Within transition-state theory on optB88-vdW//r2SCAN+rVV10, the reaction N-H* + Hf(NMe2)4 → N-Hf(NMe2)3* + HNMe2 (Hf(NMe2)4 = tetrakis(dimethylamido)hafnium) on amorphous Si2N2O (1.7 NH2/nm², 3.4 OH/nm², 3.4 NH/nm²) (1.18 nm² cell, gas at 10 Pa) (remark: r2SCAN+rVV10 missed its lab check on sticking probabilities; crowded by its periodic images; its edge-sharing tetrahedra may be unusually reactive; one patch of a glass that a learned potential made; the adsorbed molecule has a nearly broken bond; the saddle may be that of another motion; the slab has a lower form; with estimated vibrations) is found to have a log10 of the net rate per site in s⁻¹ at 150 °C, for this reaction in the absence of competing ones of 2.6, a log10 of the net rate per site in s⁻¹ at 250 °C, for this reaction in the absence of competing ones of 0.3, a log10 of the net rate per site in s⁻¹ at 350 °C, for this reaction in the absence of competing ones of -1.2 and a log10 of the net rate per site in s⁻¹ at 450 °C, for this reaction in the absence of competing ones of -2.3.
The reaction Hf(NEtMe)4 → Hf(NEtMe)3* + NEtMe* (Hf(NEtMe)4 = tetrakis(ethylmethylamido)hafnium) at a full inhibitor layer of butanethiol (bound by BuSH → C4H9S* + ½ H2; 5.7 per nm²) on clean (0001) facet of Ru (1.57 nm² cell, gas at 10 Pa) was studied in transition-state theory on optB88-vdW//r2SCAN+rVV10 (remark: not checked against measurements; a surface atom is drawn up, over an unknown barrier; from a constrained structure, not a true saddle; the final products' energy is unknown; the top may be a constrained point on the way into the layer; with estimated vibrations), where its log10 of the net rate per site in s⁻¹ at 150 °C, for this reaction in the absence of competing ones equals -83.7, its log10 of the net rate per site in s⁻¹ at 250 °C, for this reaction in the absence of competing ones equals -69.1 and its log10 of the net rate per site in s⁻¹ at 350 °C, for this reaction in the absence of competing ones equals -59.1.
Within transition-state theory on optB88-vdW//r2SCAN+rVV10, the reaction O-H* + HfCl4 → O-HfCl3* + HCl at a full inhibitor layer of aniline (bound by aniline + OH* → C6H6N* + H2O; 4.5 per nm²) on amorphous Al2O3 with 7.2×10¹⁴ OH/cm² (1.11 nm² cell, gas at 10 Pa) (remark: not checked against measurements; from a constrained structure, not a true saddle; one patch of a glass that a learned potential made; other bonds change too; the final products' energy is unknown; the slab has a lower form; with estimated vibrations) is found to have a log10 of the net rate per site in s⁻¹ at 150 °C, for this reaction in the absence of competing ones of -56.2, a log10 of the net rate per site in s⁻¹ at 250 °C, for this reaction in the absence of competing ones of -45.5 and a log10 of the net rate per site in s⁻¹ at 350 °C, for this reaction in the absence of competing ones of -38.2.
Within transition-state theory on optB88-vdW//r2SCAN+rVV10, the reaction [C4H4N]* + Ru(tmm)(CO)3 → [C4H4N]Ru(tmm)(CO)2* + CO (Ru(tmm)(CO)3 = tricarbonyl(trimethylenemethane)ruthenium) at a full inhibitor layer of pyrrole (bound by pyrrole → C4H4N* + ½ H2; 3.9 per nm²), less one molecule per cell, on bare TiN(100) (1.78 nm² cell, gas at 10 Pa) (remark: not checked against measurements; an unconfirmed saddle; with estimated vibrations) is found to have a log10 of the net rate per site in s⁻¹ at 150 °C, for this reaction in the absence of competing ones of -7.0, a log10 of the net rate per site in s⁻¹ at 250 °C, for this reaction in the absence of competing ones of -5.2 and a log10 of the net rate per site in s⁻¹ at 350 °C, for this reaction in the absence of competing ones of -4.4.